Relaxed structures from a DFT study of Ru substituting for Ni at the Σ7 (321)[-111] symmetric tilt grain boundary in CsCl-type NiAl

They can include metastable forms and reference structures, such as a clean host or a free molecule. Learned potentials proposed many of the starting structures, and made any amorphous part.

A periodic cell (Al102Ni101Ru), relaxed in r2SCAN with the first 30 atoms held:
204
Lattice="8.267 -6.1864 0 6.6136 6.1864 0 0 0 26.4882" pbc="T T T"
Ni 4.889 -1.065 0.619
Ni 9.85 -1.065 0.619
Al 2.415 -1.02 0.623
Al 7.375 -1.02 0.623
Al 12.336 -1.02 0.623
Ni 6.543 5.121 0.619
Al 7.396 -4.945 1.087
Al 4.09 1.241 1.087
Al 9.05 1.241 1.087
Ni 1.607 1.285 1.193
Ni 6.567 1.285 1.193
Ni 11.527 1.285 1.193
Al 2.444 1.019 24.663
Al 7.404 1.019 24.663
Al 12.364 1.019 24.663
Ni 3.351 -1.249 24.97
Al 5.839 -1.201 24.968
Ni 8.311 -1.249 24.97
Al 10.8 -1.201 24.968
Ni 13.272 -1.249 24.97
Al 7.493 4.985 24.968
Ni 8.145 -5.233 25.117
Ni 4.839 0.953 25.117
Ni 9.799 0.953 25.117
Ni 6.596 -3.211 26.038
Al 9.125 -3.242 26.006
Al 5.818 2.944 26.006
Al 10.779 2.944 26.006
Ni 3.29 2.975 26.038
Ni 8.25 2.975 26.038
Ni 6.433 -2.785 2.072
Ni 11.394 -2.784 2.073
Al 3.998 -2.749 2.135
Al 8.96 -2.747 2.14
Al 5.65 3.438 2.137
Ni 8.086 3.401 2.066
Al 0.769 -0.508 2.796
Ni 3.264 -0.476 2.776
Al 5.73 -0.507 2.796
Ni 8.225 -0.475 2.774
Al 10.69 -0.51 2.8
Ni 13.186 -0.479 2.779
Ni 8.146 -4.522 3.526
Ni 4.841 1.669 3.529
Ni 9.802 1.666 3.526
Al 2.373 1.666 3.557
Al 7.332 1.665 3.553
Al 12.294 1.663 3.557
Al 7.348 -2.298 4.32
Al 12.31 -2.297 4.326
Al 9.002 3.888 4.314
Ni 4.882 -2.303 4.356
Ni 9.845 -2.307 4.369
Ni 6.541 3.882 4.357
Ni 1.579 -0.098 5.069
Al 4.056 -0.089 5.088
Ni 6.537 -0.091 5.072
Al 9.014 -0.094 5.084
Ni 11.501 -0.095 5.08
Al 13.976 -0.093 5.095
Ni 6.53 -4.074 5.862
Al 9.005 -4.091 5.854
Ni 3.224 2.117 5.862
Al 5.7 2.108 5.86
Ni 8.183 2.117 5.852
Al 10.663 2.103 5.854
Ni 3.254 -1.883 6.598
Al 5.726 -1.862 6.625
Ni 8.218 -1.884 6.61
Ni 4.903 4.317 6.623
Al 7.377 4.323 6.638
Al 10.691 -1.859 6.65
Al 2.377 0.333 7.343
Al 7.34 0.344 7.347
Ni 8.151 -5.862 7.404
Ni 4.846 0.333 7.391
Ni 9.799 0.338 7.372
Al 12.297 0.339 7.361
Al 9.013 2.548 8.143
Al 4.057 2.551 8.143
Ni 4.887 -3.596 8.181
Al 7.363 -3.648 8.153
Ni 9.836 -3.623 8.163
Ni 6.538 2.586 8.186
Ni 6.612 -1.447 8.887
Al 9.068 -1.416 8.948
Ni 8.269 4.747 8.92
Al 4.098 -1.411 8.958
Ni 11.579 -1.432 8.975
Al 5.756 4.782 8.993
Al 8.975 -5.469 9.643
Al 5.671 0.71 9.625
Ni 8.101 0.74 9.614
Al 10.623 0.748 9.592
Ni 3.137 0.751 9.591
Ni 13.051 0.764 9.622
Ni 8.247 -3.152 10.419
Al 10.733 -3.154 10.431
Ni 4.938 3.004 10.4
Ni 9.887 3.022 10.407
Al 5.75 -3.077 10.481
Al 7.416 3.092 10.474
Al 2.524 -1.024 11.421
Al 7.437 -1.028 11.372
Ni 9.99 -1.016 11.362
Al 12.45 -1.036 11.513
Al 7.388 -4.988 11.744
Al 4.083 1.191 11.725
Ni 6.574 1.227 11.725
Al 9.051 1.171 11.739
Ni 11.498 1.225 11.708
Ni 1.604 1.255 11.74
Ni 6.738 5.215 11.771
Ni 5.071 -0.964 11.872
Al 9.075 -2.876 12.74
Al 5.776 3.209 12.724
Ni 6.651 -2.952 12.794
Ni 11.552 -2.979 12.774
Al 4.116 -2.947 12.753
Ni 8.308 3.205 12.783
Ni 8.329 -5.06 13.879
Al 2.534 1.048 13.869
Al 7.488 1.042 13.878
Ni 5.019 1.057 13.869
Ni 9.959 1.138 13.895
Al 12.433 1.098 13.868
Ru 13.248 -1.252 14.32
Al 5.82 -1.224 14.33
Al 10.733 -1.189 14.284
Al 7.496 4.984 14.284
Ni 3.343 -1.264 14.42
Ni 8.294 -1.254 14.494
Ni 6.767 -3.362 15.338
Ni 3.446 2.798 15.309
Ni 8.421 2.822 15.321
Al 9.208 -3.395 15.375
Al 5.894 2.773 15.366
Al 10.861 2.798 15.395
Ni 1.697 0.532 16.024
Al 4.177 0.529 16.044
Ni 6.632 0.505 16.032
Ni 11.576 0.527 16.029
Al 14.091 0.536 16.035
Al 9.123 0.537 16.055
Ni 6.723 4.551 16.744
Al 2.571 -1.632 16.797
Ni 5.066 -1.637 16.784
Al 7.528 -1.639 16.827
Ni 10.016 -1.637 16.78
Al 12.491 -1.637 16.773
Al 5.86 -3.868 17.574
Ni 8.323 -3.869 17.606
Al 2.556 2.323 17.566
Ni 5.024 2.317 17.612
Al 7.511 2.325 17.562
Ni 9.982 2.323 17.608
Al 0.889 0.106 18.331
Ni 3.368 0.111 18.32
Al 5.851 0.109 18.347
Ni 8.325 0.119 18.327
Al 10.811 0.11 18.341
Ni 13.287 0.109 18.318
Al 4.203 -2.088 19.11
Ni 6.682 -2.103 19.115
Al 9.168 -2.087 19.108
Ni 11.651 -2.097 19.083
Al 5.863 4.101 19.092
Ni 8.332 4.088 19.095
Ni 9.964 -4.297 19.849
Al 7.495 -4.316 19.883
Al 4.187 1.874 19.881
Ni 6.66 1.895 19.856
Al 9.148 1.879 19.885
Ni 11.617 1.894 19.862
Al 2.575 -0.337 20.592
Al 7.537 -0.334 20.598
Ni 10.03 -0.321 20.646
Al 12.497 -0.337 20.591
Ni 6.722 5.86 20.646
Ni 5.069 -0.324 20.65
Ni 8.345 -2.583 21.437
Al 5.862 -2.543 21.399
Al 10.823 -2.543 21.386
Ni 5.04 3.605 21.432
Al 7.517 3.645 21.391
Ni 10.001 3.606 21.447
Al 9.13 -4.78 22.21
Ni 6.608 -4.749 22.155
Ni 3.301 1.441 22.152
Al 5.822 1.409 22.212
Ni 8.261 1.442 22.157
Al 10.782 1.406 22.216
Ni 1.834 -0.771 22.846
Ni 6.794 -0.769 22.848
Ni 11.754 -0.773 22.844
Al 4.256 -0.712 22.883
Al 9.216 -0.717 22.88
Al 5.909 5.47 22.88
Al 7.48 -3.125 23.73
Ni 4.995 -3.026 23.661
Ni 9.956 -3.024 23.655
Al 4.172 3.064 23.728
Al 9.131 3.063 23.732
Ni 6.648 3.163 23.657

A periodic cell (Al102Ni101Ru), relaxed in r2SCAN with the first 30 atoms held:
204
Lattice="8.267 -6.1864 0 6.6136 6.1864 0 0 0 26.4882" pbc="T T T"
Ni 4.889 -1.065 0.619
Ni 9.85 -1.065 0.619
Al 2.415 -1.02 0.623
Al 7.375 -1.02 0.623
Al 12.336 -1.02 0.623
Ni 6.543 5.121 0.619
Al 7.396 -4.945 1.087
Al 4.09 1.241 1.087
Al 9.05 1.241 1.087
Ni 1.607 1.285 1.193
Ni 6.567 1.285 1.193
Ni 11.527 1.285 1.193
Al 2.444 1.019 24.663
Al 7.404 1.019 24.663
Al 12.364 1.019 24.663
Ni 3.351 -1.249 24.97
Al 5.839 -1.201 24.968
Ni 8.311 -1.249 24.97
Al 10.8 -1.201 24.968
Ni 13.272 -1.249 24.97
Al 7.493 4.985 24.968
Ni 8.145 -5.233 25.117
Ni 4.839 0.953 25.117
Ni 9.799 0.953 25.117
Ni 6.596 -3.211 26.038
Al 9.125 -3.242 26.006
Al 5.818 2.944 26.006
Al 10.779 2.944 26.006
Ni 3.29 2.975 26.038
Ni 8.25 2.975 26.038
Ni 6.43 -2.781 2.071
Ni 11.391 -2.781 2.073
Al 3.994 -2.746 2.136
Al 8.956 -2.744 2.14
Al 5.646 3.44 2.135
Ni 8.083 3.403 2.064
Al 0.766 -0.502 2.794
Ni 3.261 -0.47 2.776
Al 5.726 -0.502 2.799
Ni 8.222 -0.47 2.775
Al 10.686 -0.504 2.798
Ni 13.183 -0.475 2.778
Ni 8.139 -4.514 3.525
Ni 4.837 1.675 3.53
Ni 9.797 1.671 3.529
Al 2.367 1.672 3.557
Al 7.327 1.671 3.555
Al 12.288 1.671 3.558
Al 7.34 -2.287 4.323
Al 12.303 -2.288 4.323
Ni 6.536 3.89 4.348
Al 8.994 3.897 4.313
Ni 4.873 -2.294 4.358
Ni 9.837 -2.295 4.37
Ni 1.569 -0.09 5.068
Al 4.048 -0.079 5.092
Ni 6.53 -0.077 5.079
Al 9.004 -0.082 5.088
Ni 11.49 -0.086 5.077
Al 13.966 -0.084 5.091
Al 8.992 -4.077 5.846
Ni 6.519 -4.063 5.863
Ni 3.217 2.132 5.861
Al 5.692 2.124 5.868
Ni 8.171 2.13 5.854
Al 10.651 2.115 5.855
Ni 3.236 -1.874 6.603
Ni 8.208 -1.862 6.62
Al 5.712 -1.846 6.624
Ni 4.874 4.336 6.611
Al 7.355 4.33 6.633
Al 10.676 -1.844 6.655
Al 2.364 0.348 7.336
Ni 8.135 -5.845 7.396
Ni 4.834 0.356 7.398
Al 7.329 0.365 7.36
Ni 9.79 0.355 7.376
Al 12.278 0.354 7.361
Al 7.35 -3.621 8.146
Ni 9.82 -3.617 8.146
Al 4.044 2.574 8.148
Ni 4.865 -3.58 8.181
Ni 6.53 2.602 8.213
Al 8.995 2.556 8.155
Al 4.08 -1.387 8.947
Ni 6.593 -1.427 8.882
Ni 8.25 4.762 8.899
Al 9.054 -1.403 8.965
Ni 11.545 -1.409 9.005
Al 5.725 4.802 8.967
Al 8.957 -5.454 9.633
Al 5.659 0.726 9.636
Ni 8.098 0.725 9.643
Ni 3.111 0.769 9.589
Al 10.61 0.78 9.613
Ni 13.047 0.816 9.597
Al 10.705 -3.158 10.427
Ni 8.224 -3.137 10.422
Ni 4.916 3.028 10.412
Ni 9.869 3.074 10.413
Al 5.722 -3.038 10.484
Al 7.379 3.155 10.497
Al 2.485 -1.005 11.419
Al 7.381 -1.007 11.424
Al 12.452 -1.008 11.445
Ru 9.923 -0.985 11.46
Al 7.373 -4.967 11.725
Ni 1.585 1.244 11.742
Al 4.063 1.202 11.724
Ni 6.535 1.278 11.737
Al 9.011 1.271 11.738
Ni 11.517 1.267 11.732
Ni 5.036 -0.938 11.949
Ni 6.71 5.257 11.954
Ni 6.574 -2.981 12.806
Ni 11.547 -2.974 12.762
Al 4.063 -2.936 12.769
Al 9.02 -2.926 12.763
Ni 8.242 3.239 12.813
Al 5.714 3.253 12.776
Ni 8.324 -5.105 13.87
Al 2.533 1.032 13.873
Al 7.485 1.032 13.877
Al 12.455 1.032 13.873
Ni 5.016 1.068 13.872
Ni 9.977 1.076 13.863
Al 10.771 -1.221 14.267
Ni 3.344 -1.269 14.446
Ni 13.256 -1.269 14.445
Al 5.823 -1.235 14.352
Al 7.47 4.96 14.363
Ni 8.308 -1.271 14.466
Ni 6.792 -3.397 15.324
Ni 3.482 2.804 15.301
Ni 8.446 2.791 15.325
Al 9.227 -3.428 15.381
Al 5.917 2.753 15.39
Al 10.88 2.753 15.387
Ni 1.691 0.486 16.029
Al 4.185 0.517 16.049
Ni 6.652 0.481 16.034
Al 9.148 0.517 16.045
Ni 11.608 0.471 16.016
Al 14.105 0.513 16.049
Al 2.583 -1.659 16.807
Ni 5.078 -1.664 16.78
Al 7.545 -1.663 16.811
Ni 10.039 -1.657 16.756
Al 12.503 -1.663 16.802
Ni 6.726 4.523 16.781
Al 5.875 -3.892 17.566
Ni 8.343 -3.883 17.608
Al 2.57 2.304 17.561
Ni 5.033 2.307 17.613
Al 7.529 2.3 17.571
Ni 9.995 2.308 17.611
Al 0.901 0.091 18.342
Ni 3.379 0.096 18.321
Al 5.861 0.092 18.344
Ni 8.338 0.095 18.319
Al 10.821 0.09 18.335
Ni 13.298 0.09 18.321
Al 4.217 -2.102 19.11
Ni 6.693 -2.117 19.107
Al 9.179 -2.103 19.101
Ni 11.654 -2.116 19.103
Al 5.87 4.083 19.111
Ni 8.346 4.072 19.109
Al 7.503 -4.329 19.882
Ni 9.974 -4.307 19.853
Al 4.196 1.86 19.884
Ni 6.667 1.877 19.86
Al 9.156 1.859 19.884
Ni 11.626 1.876 19.853
Al 2.585 -0.346 20.595
Ni 5.079 -0.337 20.649
Al 7.546 -0.348 20.594
Ni 10.038 -0.339 20.643
Al 12.505 -0.348 20.594
Ni 6.733 5.848 20.65
Al 5.867 -2.556 21.394
Ni 8.349 -2.593 21.435
Al 10.827 -2.555 21.392
Ni 5.043 3.593 21.441
Al 7.521 3.631 21.397
Ni 10.002 3.594 21.44
Ni 6.613 -4.756 22.156
Al 9.133 -4.787 22.213
Ni 3.306 1.432 22.158
Al 5.826 1.398 22.217
Ni 8.266 1.43 22.159
Al 10.787 1.397 22.213
Ni 1.837 -0.777 22.846
Ni 6.797 -0.78 22.845
Ni 11.757 -0.779 22.845
Al 4.258 -0.723 22.881
Al 9.219 -0.725 22.878
Al 5.911 5.464 22.881
Al 7.48 -3.127 23.729
Ni 4.996 -3.029 23.659
Ni 9.956 -3.027 23.658
Al 4.173 3.06 23.731
Al 9.134 3.06 23.731
Ni 6.648 3.159 23.66

A periodic cell (Al102Ni101Ru), relaxed in r2SCAN with the first 30 atoms held:
204
Lattice="8.267 -6.1864 0 6.6136 6.1864 0 0 0 26.4882" pbc="T T T"
Ni 4.889 -1.065 0.619
Ni 9.85 -1.065 0.619
Al 2.415 -1.02 0.623
Al 7.375 -1.02 0.623
Al 12.336 -1.02 0.623
Ni 6.543 5.121 0.619
Al 7.396 -4.945 1.087
Al 4.09 1.241 1.087
Al 9.05 1.241 1.087
Ni 1.607 1.285 1.193
Ni 6.567 1.285 1.193
Ni 11.527 1.285 1.193
Al 2.444 1.019 24.663
Al 7.404 1.019 24.663
Al 12.364 1.019 24.663
Ni 3.351 -1.249 24.97
Al 5.839 -1.201 24.968
Ni 8.311 -1.249 24.97
Al 10.8 -1.201 24.968
Ni 13.272 -1.249 24.97
Al 7.493 4.985 24.968
Ni 8.145 -5.233 25.117
Ni 4.839 0.953 25.117
Ni 9.799 0.953 25.117
Ni 6.596 -3.211 26.038
Al 9.125 -3.242 26.006
Al 5.818 2.944 26.006
Al 10.779 2.944 26.006
Ni 3.29 2.975 26.038
Ni 8.25 2.975 26.038
Ni 6.43 -2.781 2.068
Ni 11.39 -2.781 2.068
Al 3.994 -2.743 2.135
Al 8.954 -2.743 2.135
Al 5.647 3.443 2.136
Ni 8.083 3.405 2.067
Al 0.766 -0.501 2.794
Ni 3.262 -0.468 2.774
Al 5.726 -0.501 2.795
Ni 8.223 -0.468 2.774
Al 10.687 -0.501 2.795
Ni 13.183 -0.468 2.774
Ni 8.142 -4.511 3.523
Ni 4.835 1.676 3.525
Ni 9.796 1.675 3.525
Al 2.367 1.675 3.554
Al 7.327 1.675 3.554
Al 12.287 1.675 3.554
Al 7.34 -2.285 4.314
Al 12.3 -2.284 4.315
Al 8.994 3.902 4.314
Ni 4.874 -2.291 4.358
Ni 9.834 -2.29 4.358
Ni 6.529 3.896 4.357
Ni 1.57 -0.078 5.066
Al 4.048 -0.076 5.088
Ni 6.53 -0.077 5.068
Al 9.007 -0.076 5.088
Ni 11.49 -0.078 5.069
Al 13.968 -0.076 5.086
Ni 6.52 -4.055 5.853
Al 8.998 -4.067 5.854
Ni 3.215 2.133 5.854
Al 5.691 2.12 5.855
Ni 8.175 2.133 5.854
Al 10.652 2.12 5.856
Ni 3.241 -1.861 6.604
Ni 8.201 -1.861 6.603
Al 5.713 -1.843 6.627
Al 10.674 -1.842 6.63
Ni 4.895 4.327 6.603
Al 7.367 4.344 6.629
Al 2.364 0.363 7.337
Al 7.324 0.364 7.339
Al 12.284 0.364 7.341
Ni 8.137 -5.835 7.389
Ni 4.831 0.352 7.394
Ni 9.79 0.353 7.393
Al 7.35 -3.616 8.136
Al 4.045 2.573 8.139
Al 9.005 2.572 8.139
Ni 4.872 -3.576 8.187
Ni 9.831 -3.577 8.181
Ni 6.524 2.611 8.183
Ni 6.607 -1.417 8.897
Ni 11.566 -1.413 8.905
Ni 8.261 4.772 8.903
Al 4.084 -1.382 8.959
Al 9.045 -1.382 8.96
Al 5.738 4.806 8.959
Al 8.958 -5.446 9.618
Al 5.657 0.739 9.623
Al 10.612 0.741 9.624
Ni 3.115 0.796 9.584
Ni 8.078 0.795 9.587
Ni 13.033 0.799 9.589
Ni 8.217 -3.143 10.395
Ni 4.917 3.044 10.402
Ni 9.873 3.041 10.401
Al 5.734 -3.033 10.486
Al 10.698 -3.044 10.471
Al 7.391 3.147 10.477
Al 2.508 -1.005 11.409
Al 7.459 -1.004 11.402
Al 12.428 -1.003 11.406
Al 7.378 -4.971 11.709
Al 4.078 1.216 11.706
Al 9.03 1.218 11.714
Ni 1.598 1.267 11.704
Ni 6.565 1.268 11.711
Ni 11.515 1.269 11.714
Ni 5.074 -0.931 11.932
Ni 10.033 -0.934 11.859
Ni 6.724 5.246 11.881
Al 9.05 -2.921 12.736
Ni 6.625 -2.969 12.796
Ni 11.576 -2.961 12.777
Al 4.083 -2.931 12.761
Ni 8.263 3.223 12.793
Al 5.741 3.252 12.753
Ni 8.308 -5.079 13.85
Al 2.542 1.03 13.823
Al 7.494 1.026 13.855
Al 12.451 1.017 13.851
Ni 5.032 1.074 13.854
Ni 9.98 1.071 13.856
Al 5.818 -1.241 14.342
Al 10.768 -1.237 14.325
Al 7.457 4.96 14.326
Ni 3.343 -1.286 14.448
Ni 8.298 -1.277 14.438
Ni 13.223 -1.316 14.436
Ni 6.768 -3.404 15.316
Ni 3.467 2.762 15.324
Ni 8.438 2.782 15.312
Al 9.209 -3.399 15.368
Al 5.916 2.749 15.38
Al 10.872 2.745 15.38
Ru 1.712 0.517 16.05
Al 4.224 0.498 16.049
Ni 6.661 0.473 16.016
Al 9.147 0.51 16.037
Ni 11.61 0.475 16.014
Al 14.08 0.493 16.029
Al 2.6 -1.69 16.819
Ni 5.097 -1.688 16.778
Al 7.549 -1.668 16.8
Ni 10.035 -1.65 16.781
Al 12.499 -1.672 16.804
Ni 6.73 4.509 16.788
Al 5.876 -3.906 17.567
Ni 8.347 -3.899 17.608
Al 2.586 2.319 17.595
Ni 5.062 2.321 17.615
Al 7.536 2.288 17.567
Ni 9.997 2.296 17.612
Ni 3.384 0.084 18.337
Al 5.871 0.083 18.336
Ni 8.345 0.087 18.317
Al 10.824 0.087 18.342
Ni 13.291 0.082 18.324
Al 0.893 0.074 18.381
Al 4.227 -2.114 19.11
Ni 6.715 -2.144 19.088
Al 9.182 -2.108 19.113
Ni 11.654 -2.117 19.116
Ni 8.35 4.045 19.123
Al 5.873 4.08 19.122
Al 7.503 -4.337 19.891
Ni 9.974 -4.31 19.884
Al 9.159 1.845 19.888
Al 4.2 1.861 19.887
Ni 6.671 1.871 19.861
Ni 11.629 1.871 19.86
Al 2.585 -0.356 20.604
Al 7.539 -0.358 20.591
Ni 5.057 -0.33 20.628
Al 12.508 -0.349 20.602
Ni 10.041 -0.344 20.65
Ni 6.737 5.846 20.662
Al 5.868 -2.553 21.389
Ni 8.351 -2.596 21.443
Al 10.83 -2.555 21.403
Ni 5.044 3.59 21.445
Al 7.521 3.624 21.404
Ni 10.002 3.587 21.439
Ni 6.61 -4.756 22.164
Al 9.129 -4.792 22.229
Ni 3.305 1.429 22.166
Al 5.826 1.392 22.214
Ni 8.267 1.424 22.159
Al 10.787 1.395 22.218
Ni 1.839 -0.781 22.849
Ni 6.8 -0.781 22.847
Ni 11.757 -0.779 22.849
Al 4.261 -0.73 22.876
Al 9.218 -0.725 22.881
Al 5.911 5.46 22.885
Al 7.479 -3.126 23.732
Ni 4.998 -3.028 23.658
Ni 9.957 -3.03 23.66
Al 4.175 3.058 23.733
Al 9.134 3.058 23.731
Ni 6.648 3.154 23.663

A periodic cell (Al102Ni101Ru), relaxed in r2SCAN with the first 30 atoms held:
204
Lattice="8.267 -6.1864 0 6.6136 6.1864 0 0 0 26.4882" pbc="T T T"
Ni 4.889 -1.065 0.619
Ni 9.85 -1.065 0.619
Al 2.415 -1.02 0.623
Al 7.375 -1.02 0.623
Al 12.336 -1.02 0.623
Ni 6.543 5.121 0.619
Al 7.396 -4.945 1.087
Al 4.09 1.241 1.087
Al 9.05 1.241 1.087
Ni 1.607 1.285 1.193
Ni 6.567 1.285 1.193
Ni 11.527 1.285 1.193
Al 2.444 1.019 24.663
Al 7.404 1.019 24.663
Al 12.364 1.019 24.663
Ni 3.351 -1.249 24.97
Al 5.839 -1.201 24.968
Ni 8.311 -1.249 24.97
Al 10.8 -1.201 24.968
Ni 13.272 -1.249 24.97
Al 7.493 4.985 24.968
Ni 8.145 -5.233 25.117
Ni 4.839 0.953 25.117
Ni 9.799 0.953 25.117
Ni 6.596 -3.211 26.038
Al 9.125 -3.242 26.006
Al 5.818 2.944 26.006
Al 10.779 2.944 26.006
Ni 3.29 2.975 26.038
Ni 8.25 2.975 26.038
Ni 6.429 -2.782 2.068
Ni 11.39 -2.782 2.069
Al 3.994 -2.744 2.136
Al 8.954 -2.744 2.136
Al 5.648 3.443 2.136
Ni 8.084 3.405 2.07
Al 0.766 -0.502 2.796
Ni 3.262 -0.469 2.775
Al 5.726 -0.501 2.795
Ni 8.222 -0.468 2.774
Al 10.686 -0.502 2.796
Ni 13.183 -0.469 2.775
Ni 8.142 -4.512 3.526
Ni 4.835 1.675 3.526
Ni 9.796 1.674 3.525
Al 2.367 1.673 3.555
Al 7.328 1.674 3.555
Al 12.288 1.674 3.554
Al 7.341 -2.286 4.315
Al 12.301 -2.287 4.316
Al 8.994 3.9 4.317
Ni 4.875 -2.293 4.358
Ni 9.835 -2.293 4.359
Ni 6.529 3.893 4.36
Ni 1.57 -0.08 5.07
Al 4.048 -0.079 5.089
Ni 6.531 -0.08 5.069
Al 9.008 -0.078 5.088
Ni 11.491 -0.08 5.069
Al 13.968 -0.079 5.088
Ni 6.522 -4.056 5.855
Al 8.999 -4.07 5.856
Ni 3.215 2.13 5.856
Al 5.692 2.116 5.857
Ni 8.175 2.13 5.857
Al 10.652 2.117 5.856
Ni 3.242 -1.864 6.606
Ni 8.202 -1.864 6.602
Al 5.714 -1.845 6.63
Al 10.675 -1.845 6.63
Ni 4.896 4.323 6.605
Al 7.368 4.341 6.633
Al 2.364 0.36 7.343
Al 7.324 0.36 7.341
Al 12.285 0.36 7.341
Ni 8.138 -5.838 7.392
Ni 4.831 0.349 7.395
Ni 9.791 0.35 7.393
Al 7.351 -3.619 8.139
Al 4.044 2.568 8.142
Al 9.004 2.568 8.143
Ni 4.87 -3.579 8.184
Ni 9.831 -3.579 8.183
Ni 6.522 2.606 8.184
Ni 6.606 -1.419 8.903
Ni 11.566 -1.417 8.904
Ni 8.258 4.77 8.913
Al 4.085 -1.385 8.964
Al 9.044 -1.386 8.96
Al 5.739 4.802 8.965
Al 8.96 -5.446 9.623
Al 5.654 0.737 9.625
Al 10.613 0.736 9.624
Ni 3.116 0.792 9.591
Ni 8.074 0.789 9.591
Ni 13.035 0.792 9.588
Ni 8.217 -3.15 10.399
Ni 4.915 3.039 10.406
Ni 9.876 3.036 10.406
Al 5.737 -3.044 10.479
Al 10.694 -3.044 10.478
Al 7.391 3.133 10.475
Al 2.511 -1.011 11.411
Al 7.468 -1.01 11.416
Al 12.424 -1.008 11.406
Al 7.377 -4.975 11.71
Al 4.072 1.212 11.713
Al 9.031 1.21 11.713
Ni 1.601 1.259 11.714
Ni 6.556 1.261 11.719
Ni 11.52 1.264 11.715
Ni 6.727 5.24 11.845
Ni 5.071 -0.939 11.878
Ni 10.035 -0.938 11.901
Al 9.047 -2.938 12.743
Ni 6.619 -2.967 12.79
Ni 11.579 -2.969 12.785
Al 4.091 -2.933 12.754
Ni 8.27 3.216 12.784
Al 5.743 3.257 12.751
Ni 8.328 -5.134 13.846
Al 12.454 1.014 13.85
Ni 9.981 1.083 13.85
Al 2.538 1.014 13.853
Al 7.494 1.01 13.854
Ni 5.01 1.09 13.861
Al 5.818 -1.235 14.328
Al 10.782 -1.238 14.325
Al 7.474 4.94 14.317
Ni 3.34 -1.29 14.437
Ni 8.298 -1.301 14.446
Ni 13.269 -1.282 14.437
Ni 6.757 -3.427 15.316
Ni 3.49 2.776 15.312
Ni 8.438 2.777 15.309
Al 9.202 -3.487 15.359
Al 5.923 2.749 15.375
Al 10.873 2.75 15.378
Ni 1.694 0.441 16.003
Al 4.186 0.495 16.036
Ni 6.643 0.481 16.012
Al 9.14 0.521 16.029
Ni 11.627 0.49 16.015
Al 14.116 0.498 16.035
Al 2.588 -1.68 16.803
Ni 5.074 -1.672 16.775
Al 7.514 -1.675 16.8
Ru 10.035 -1.695 16.786
Al 12.542 -1.666 16.808
Ni 6.74 4.509 16.771
Al 5.88 -3.893 17.572
Ni 8.352 -3.893 17.614
Al 2.584 2.25 17.571
Ni 5.052 2.283 17.605
Al 7.539 2.285 17.563
Ni 10.004 2.301 17.609
Al 0.921 0.074 18.337
Ni 3.396 0.072 18.32
Al 5.874 0.074 18.338
Ni 8.358 0.076 18.314
Ni 13.344 0.11 18.322
Al 10.85 0.099 18.355
Al 4.222 -2.116 19.112
Ni 6.688 -2.132 19.12
Al 9.174 -2.119 19.138
Ni 11.655 -2.136 19.103
Al 5.88 4.073 19.105
Ni 8.353 4.056 19.107
Ni 6.684 1.857 19.842
Al 7.51 -4.334 19.894
Ni 9.978 -4.337 19.873
Al 4.206 1.843 19.881
Al 9.163 1.848 19.886
Ni 11.632 1.869 19.865
Al 2.593 -0.363 20.596
Al 7.553 -0.354 20.596
Al 12.514 -0.353 20.591
Ni 5.085 -0.346 20.649
Ni 6.741 5.843 20.647
Ni 10.049 -0.338 20.663
Al 5.87 -2.562 21.404
Ni 8.352 -2.599 21.444
Al 10.827 -2.562 21.398
Ni 5.024 3.593 21.415
Al 7.516 3.62 21.392
Ni 10.004 3.586 21.441
Ni 6.615 -4.764 22.165
Al 9.131 -4.799 22.228
Ni 3.305 1.424 22.158
Al 5.828 1.4 22.206
Ni 8.267 1.427 22.164
Al 10.788 1.395 22.223
Ni 1.838 -0.787 22.843
Ni 6.797 -0.777 22.847
Ni 11.757 -0.778 22.847
Al 4.26 -0.725 22.881
Al 9.219 -0.727 22.883
Al 5.91 5.447 22.874
Al 7.48 -3.128 23.733
Ni 4.994 -3.029 23.663
Ni 9.956 -3.03 23.66
Al 4.175 3.06 23.726
Al 9.132 3.059 23.732
Ni 6.649 3.155 23.66
